| Crystal | Symmetry | System | Theory | Remark | Result |
|---|---|---|---|---|---|
| TaC | Fm-3m | dissolved Sb, rich limits set by the pure elements or spontaneous vacancies, ignoring other compounds | PBEsol on r²SCAN geometries | the same calculation in r2SCAN missed its lab check; may not be converged with the cell's size; this route is in doubt | activation energy for C-vacancy-mediated diffusion at equilibrium under Ta-rich conditions, referenced to the most stable site 5.88 eV; equilibrium Ea for C-vacancy-assisted diffusion from the ground-state site, C-rich 7.17 eV |
| monoclinic HfO₂ | P2₁/c | Zr(Hf)-Cuᵢ pair, q = +3 | r²SCAN | such values missed their lab check | ΔEB(O 1s) w.r.t. perfect bulk (initial-state approx., 1 atom, 4.1 Å from defect center) 0.76 eV |
| amorphous Al2O3 with 7.2 OH per nm² | - | W atom (bonded to 4 N, and to O of the surface) of intact adsorbed W(NtBu)2(NMe2)2, coverage 0.45 per nm² | r²SCAN ΔSCF on r²SCAN+rVV10 geometries | not checked against measurements; one small patch, and a learned potential made the glass; the surface is metastable, as it has a lower form; at best metastable, as a reacted form is lower; less sure for a transition metal in a compound | core-level W 4f7/2 binding-energy shift (relative to W bonded to 4 N in gaseous W(NtBu)2(NMe2)2) 0.49 eV; initial-state part of the W 4f7/2 shift (relative to W bonded to 4 N in gaseous W(NtBu)2(NMe2)2) 1.14 eV; final-state (screening) part of the W 4f7/2 shift (relative to W bonded to 4 N in gaseous W(NtBu)2(NMe2)2) -0.65 eV |
| β-Si₃N₄(0001) with NH₂ and NH coverages of 6.0 and 6.0 nm⁻² | - | band of the symmetric C-H stretch of CH3 bonded to O (2 modes per cell) at the reacting site after the step N-H* + SiPh(OMe)3 → N-SiPh(OMe)2* + MeOH, lateral cell size 1.5 nm² | r²SCAN+rVV10 | such values missed their lab check in r2SCAN+rVV10; the product may have lower forms | harmonic frequency ω of the band's lowest-frequency mode 2979 1/cm; harmonic frequency ω of the band's highest-frequency mode 2988 1/cm; harmonic wavenumber ν̃ probed by a surface-normal electric field 2987 1/cm; harmonic frequency for in-plane polarization 2980 1/cm |
| gas-phase dissociation TaCl4(hfac) → TaCl3(hfac) + Cl | - | hfac: hexafluoroacetylacetonato | r²SCAN-D4//ωB97X-D3(BJ) | not checked against measurements | dissociation energy at 0 K 3.22 eV |
| zircon-type ZrSiO₄ | - | Vac(Zr) defect, charge -1, spin 1/2, about C1 symmetry, nucleus: Zr with 8 O at 1.98 to 2.38 Å, 2.38 Å from the atom with the most spin | r²SCAN on HSE06 geometries | this charge is never the stable one; the state is in doubt | CQ(⁹¹Zr) -46.9 MHz; site spin magnetisation (Voronoi-cell integration) -0.009 electrons |
| N_O substitutional defect near the SiO₂/Al₀.₂₅Ga₀.₇₅N interface, polar-face model | - | 2.2 Å into the amorphous SiO2 from interface 1, the metal face, (0001), of Al0.25Ga0.75N against SiO2, at a site bonded to 2 Si, Fermi level at the VBM of Al0.25Ga0.75N, against N2 molecules and O2 molecules | HSE | one site in one model; includes a wider rearrangement of the stack; not checked against measurements | defect formation energy E_f for q = +2 3.11 eV; defect formation energy E_f for q = -1 6.49 eV; defect formation energy E_f for q = -2 11.53 eV |
| SiHMe3 adsorbed on Ge(100)-(2×1), with one OH and one H on each dimer, and every OH on the same side of the row | - | coverage 0.78 per nm², reacted: split into SiC3H10O (with OH from the surface, unbound) and H (on Ge), 1 Si-H bond opened | ωB97M-V//r²SCAN+rVV10 | not checked against measurements; other products may be lower | E_ads for reactive adsorption from the gas phase (negative if exothermic) -1.54 eV |
| amorphous In-Ga-O with In:Ga = 1:2 | - | O atom (bonded to 1 In and 2 Ga at 1.83 to 2.31 Å), quenched structure 6, no defects | LAK on r²SCAN geometries | such values missed their lab check; a learned potential made the glass | ¹⁷O quadrupolar coupling constant C_Q 4.46 MHz |
| amorphous 2:3:1 indium-gallium-zinc oxide | - | O atom (bonded to 1 In and 3 Ga; 3.82 Å from the defect) at an O vacancy (charge +2; the missing O was bonded to 1 In and 2 Ga; nearest metals Ga at 2.2 Å, In at 2.2 Å, Ga at 2.8 Å, Zn at 3.0 Å and In at 3.1 Å) | r²SCAN | not checked against measurements; a learned potential made the glass; without the cell's charged background, about 0.2 eV higher per unit of positive charge; with the core hole its sign may differ | initial-state ΔBE(O 1s) vs. the O mean in the defect-free film 0.31 eV; initial-state O 1s core-level binding energy shift relative to the same atom in the defect-free structure 0.34 eV |
| gas-phase silylation Ni(CH2CHCH2)Cp + SiHCl3 → Ni(SiCl3)Cp + CH3CHCH2 | - | - | ωB97X-D3(BJ) | - | newly formed H–C bond distance in product 2 1.10 Å; MBO of the newly formed H–C bond in product 2 0.96 |
| Cu | Fm3̄m | solute element Bi at the (100)-oriented free surface, non-reconstructed (9 1̄ 1) slab, steps ∥ [011], 11.4 Å terraces, 7.6 Å of step per Bi atom, E = 0 for Bi occupying a first-layer Cu lattice site at the terrace center | r²SCAN+rVV10 on rescaled PBEsol geometries | not checked against measurements; the guest largely left this site as it relaxed | site energy for substitution of a top-layer Cu atom at the foot of the step 0.79 eV |
| interstitial H near the interface of pseudomorphic Si on Si0.75Ge0.25(001) | - | 2.7 Å into the Si0.75Ge0.25 from interface 1, bonded to 2 Si at charge +1, bonded to 1 Si at charge -1 | HISS | one site in one model; a metastable level in HSE06; the same calculation in HSE06 missed its lab check | E(+1/0) − EV, with EV of Si₀.₇₅Ge₀.₂₅ 0.96 eV; E(0/-1) − EV, with EV of Si₀.₇₅Ge₀.₂₅ 0.70 eV |
| a shorted capacitor of polar (Pca21) Hf0.5Zr0.5O2 (111) between Ir(111) electrodes | - | 6 cation planes thick, ordered alloy, fcc Ir strained to fit the film, abrupt single-domain model, polarization counted from cubic fluorite, with 1/2 O removed for each outermost cation at its top interface, polarized away from the top interface | TASK on r²SCAN+rVV10 geometries | not checked against measurements | change in conduction band offset at the top electrode relative to the stoichiometric interface -0.20 eV |
| CuI | F4̄3m | pure shear stress on the (111) plane in the [112̄] direction | r²SCAN | - | interatomic distance of the most elongated Cu-I neighbor pair at 17.5% applied shear strain 2.625 Å; interatomic distance of the most elongated Cu-I neighbor pair at 21% applied shear strain 2.633 Å; interatomic distance of the most elongated Cu-I neighbor pair at 24.5% applied shear strain 2.643 Å; interatomic distance of the most elongated Cu-I neighbor pair at 28% applied shear strain 2.655 Å; interatomic distance of the most elongated Cu-I neighbor pair at 31.5% applied shear strain 2.669 Å; interatomic distance of the most elongated Cu-I neighbor pair at 35% applied shear strain 2.685 Å |
| (101) surface of α-cristobalite SiO₂ with a single-silanol density of 4.9 nm⁻² | - | etch step (*O)2SiCl2 + HCl(g) → (*O)SiCl3 + *OH (HCl breaking the Si-O back bond; once the site has reacted with 1 HCl), periodic slab with a lateral area of 1.63 nm² | HSE06-D3(BJ)//r²SCAN+rVV10 with a CCSD(T) cluster correction | not checked against measurements | ΔE_ads prior to reaction (< 0 when bound) -0.43 eV; reaction energy from separated reactants to product 0.84 eV |